Computed values

DFT (r2SCAN) run on Ni₃ZnSi₂ (P6/mmm, hexagonal), point defect Al_Ni, site fraction 1/18 finished: density of states N(E) averaged over approximately E_F ± 0.4 eV = 0.344 states/eV per atom
r2SCAN+SOC run on Zr₂MoRh (P4/mmm, tetragonal), point defect Pb_Mo, site fraction 1/8 finished: density of states N(E) averaged over approximately E_F ± 0.4 eV = 0.758 states/eV per atom
N12 run on La₂Ir₄CuGa₃ (P-4m2, tetragonal) finished: density of states N(E) averaged over approximately E_F ± 0.4 eV = 0.467 states/eV per atom
DFT (r2SCAN) run on ditantalum silicide (I4/mcm, tetragonal), point defect Nb_Si, site fraction 1/8 finished: density of states N(E) averaged over approximately E_F ± 0.4 eV = 0.699 states/eV per atom
DFT-PBEsol run on TaIr (Pmma), Hf substituting for Ta (site 1 of 2), 1 in 12 finished: density of states N(E) averaged over approximately E_F ± 0.4 eV = 0.780 states/eV per atom
optB88-vdW run on YScPt (P31m, trigonal) finished: density of states N(E) averaged over approximately E_F ± 0.4 eV = 1.008 states/eV per atom
mBEEF run on beta-molybdenum digermanide (I4/mmm, tetragonal), point defect Pb_Mo, 20% Pb substitution finished: density of states N(E) averaged over approximately E_F ± 0.4 eV = 0.421 states/eV per atom
DFT (r2SCAN) run on Zr₄Ti₃N₇ (P-1, triclinic), point defect V_Ti⁰ (site 2 of 2), simulation box of 28 atoms finished: density of states N(E) averaged over approximately E_F ± 0.4 eV = 0.308 states/eV per atom